Within GW (G0W0@PBE), Ba2ScNbO6 (space group Pmm2) is found to have a computed lowest direct bandgap of 2.873 eV.